| crystal | symmetry | case | method | remark | result |
|---|---|---|---|---|---|
| 1T-tin diselenide | - | hole carriers | HSE06+SOC | - | Seebeck coefficient α for a doping density of 1e+18/cm³ at 900 K 646 μV/K; Seebeck coefficient α for a doping density of 1e+19/cm³ at 900 K 575 μV/K; Seebeck coefficient α for a doping density of 1e+20/cm³ at 900 K 379 μV/K; Seebeck coefficient α for a doping density of 1e+21/cm³ at 900 K 194 μV/K |
| Ba3HfTi2O9 | P-3m1, No. 164 | n-type conduction | HSE06+SOC | - | Seebeck coefficient α for a doping density of 1e+18/cm³ at 900 K -757 μV/K; Seebeck coefficient α for a doping density of 1e+19/cm³ at 900 K -559 μV/K; Seebeck coefficient α for a doping density of 1e+20/cm³ at 900 K -362 μV/K; Seebeck coefficient α for a doping density of 1e+21/cm³ at 900 K -173 μV/K |
| Sc2Mo3Si4 | Pnma, No. 62 | n-type conduction | r2SCAN+SOC | The undoped crystal's own electrons and holes change the coefficient by 10 μV/K or more up to 10²¹ per cm³ at 300 K, up to 10²¹ at 600 K and up to 10²¹ at 900 K, and the second set's often at heavier doping and lower temperature too. Those values, of which some even have their sign reversed, hang on the overlap, and on giving electrons and holes the same relaxation time. HSE06 gives these bands no gap | Seebeck coefficient α for a doping density of 1e+18/cm³ at 900 K -14 μV/K; Seebeck coefficient α for a doping density of 1e+19/cm³ at 900 K -15 μV/K; Seebeck coefficient α for a doping density of 1e+20/cm³ at 900 K -18 μV/K; Seebeck coefficient α for a doping density of 1e+21/cm³ at 900 K -44 μV/K |
| Na3AuO2 | P42/mnm, No. 136 | n-type conduction | r2SCAN+SOC | - | Seebeck coefficient α for a doping density of 1e+18/cm³ at 900 K -712 μV/K; Seebeck coefficient α for a doping density of 1e+19/cm³ at 900 K -514 μV/K; Seebeck coefficient α for a doping density of 1e+20/cm³ at 900 K -319 μV/K; Seebeck coefficient α for a doping density of 1e+21/cm³ at 900 K -141 μV/K |
| double perovskite Ba2ZnMoO6 | - | n-type conduction | r2SCAN+SOC | - | Seebeck coefficient α for a doping density of 1e+18/cm³ at 900 K -785 μV/K; Seebeck coefficient α for a doping density of 1e+19/cm³ at 900 K -587 μV/K; Seebeck coefficient α for a doping density of 1e+20/cm³ at 900 K -389 μV/K; Seebeck coefficient α for a doping density of 1e+21/cm³ at 900 K -194 μV/K |
| Ca2GaGeN | P21/m, No. 11 | n-type conduction | HSE06+SOC | - | Seebeck coefficient α for a doping density of 1e+18/cm³ at 900 K 147 μV/K; Seebeck coefficient α for a doping density of 1e+19/cm³ at 900 K -24 μV/K; Seebeck coefficient α for a doping density of 1e+20/cm³ at 900 K -278 μV/K; Seebeck coefficient α for a doping density of 1e+21/cm³ at 900 K -115 μV/K |
| ReTeS | F-43m, No. 216 | n-type conduction | HSE06+SOC | - | Seebeck coefficient α for a doping density of 1e+18/cm³ at 900 K 212 μV/K; Seebeck coefficient α for a doping density of 1e+19/cm³ at 900 K 99 μV/K; Seebeck coefficient α for a doping density of 1e+20/cm³ at 900 K -278 μV/K; Seebeck coefficient α for a doping density of 1e+21/cm³ at 900 K -157 μV/K |
| C6H6BrCdNO3 | P-1, No. 2 | n-type conduction | r2SCAN+SOC | The electrons are so heavy that they may hop rather than move in bands, which the calculation assumes | Seebeck coefficient α for a doping density of 1e+18/cm³ at 900 K -738 μV/K; Seebeck coefficient α for a doping density of 1e+19/cm³ at 900 K -540 μV/K; Seebeck coefficient α for a doping density of 1e+20/cm³ at 900 K -340 μV/K; Seebeck coefficient α for a doping density of 1e+21/cm³ at 900 K -136 μV/K |
| BaTeO3 (barium tellurite) | P21/m, No. 11 | hole carriers | r2SCAN+SOC | - | Seebeck coefficient α for a doping density of 1e+18/cm³ at 900 K 783 μV/K; Seebeck coefficient α for a doping density of 1e+19/cm³ at 900 K 584 μV/K; Seebeck coefficient α for a doping density of 1e+20/cm³ at 900 K 386 μV/K; Seebeck coefficient α for a doping density of 1e+21/cm³ at 900 K 185 μV/K |
| BaCuScTeSe2 | Cmcm, No. 63 | n-type conduction | HSE06+SOC | - | Seebeck coefficient α for a doping density of 1e+18/cm³ at 900 K -539 μV/K; Seebeck coefficient α for a doping density of 1e+19/cm³ at 900 K -400 μV/K; Seebeck coefficient α for a doping density of 1e+20/cm³ at 900 K -212 μV/K; Seebeck coefficient α for a doping density of 1e+21/cm³ at 900 K -77 μV/K |
| Cd2Sn2SbP3 | C2, No. 5 | hole carriers | r2SCAN+SOC | The undoped crystal's own electrons and holes change the coefficient by 10 μV/K or more up to 10¹⁸ per cm³ at 600 K and up to 10¹⁹ at 900 K, and the second set's often at heavier doping and lower temperature too. Those values, of which some even have their sign reversed, hang on the gap, and on giving electrons and holes the same relaxation time. r2SCAN usually makes a gap too narrow. HSE06 gives these bands a gap of 0.79 eV | Seebeck coefficient α for a doping density of 1e+18/cm³ at 900 K -40 μV/K; Seebeck coefficient α for a doping density of 1e+19/cm³ at 900 K 410 μV/K; Seebeck coefficient α for a doping density of 1e+20/cm³ at 900 K 271 μV/K; Seebeck coefficient α for a doping density of 1e+21/cm³ at 900 K 122 μV/K |
| RbAu(SO4)2 | P-1, No. 2 | hole carriers | r2SCAN+SOC | - | Seebeck coefficient α for a doping density of 1e+18/cm³ at 900 K 775 μV/K; Seebeck coefficient α for a doping density of 1e+19/cm³ at 900 K 577 μV/K; Seebeck coefficient α for a doping density of 1e+20/cm³ at 900 K 378 μV/K; Seebeck coefficient α for a doping density of 1e+21/cm³ at 900 K 179 μV/K |
| GaAl7N8 | Cm, No. 8 | n-type conduction | r2SCAN+SOC | - | Seebeck coefficient α for a doping density of 1e+18/cm³ at 900 K -484 μV/K; Seebeck coefficient α for a doping density of 1e+19/cm³ at 900 K -289 μV/K; Seebeck coefficient α for a doping density of 1e+20/cm³ at 900 K -118 μV/K |
| Na2TiGeO5 | P4/nmm | holes | r2SCAN+SOC | - | Seebeck coefficient α for a doping density of 1e+18/cm³ at 900 K 771 μV/K; Seebeck coefficient α for a doping density of 1e+19/cm³ at 900 K 572 μV/K; Seebeck coefficient α for a doping density of 1e+20/cm³ at 900 K 374 μV/K; Seebeck coefficient α for a doping density of 1e+21/cm³ at 900 K 175 μV/K |
| orthorhombic zinc silicon nitride | Pna21, No. 33 | n-type conduction | r2SCAN+SOC | - | Seebeck coefficient α for a doping density of 1e+18/cm³ at 900 K -501 μV/K; Seebeck coefficient α for a doping density of 1e+19/cm³ at 900 K -305 μV/K; Seebeck coefficient α for a doping density of 1e+20/cm³ at 900 K -131 μV/K |
| Ca2CdAs2 | Cmc21, No. 36 | hole carriers | r2SCAN+SOC | - | Seebeck coefficient α for a doping density of 1e+18/cm³ at 900 K 630 μV/K; Seebeck coefficient α for a doping density of 1e+19/cm³ at 900 K 433 μV/K; Seebeck coefficient α for a doping density of 1e+20/cm³ at 900 K 248 μV/K; Seebeck coefficient α for a doping density of 1e+21/cm³ at 900 K 112 μV/K |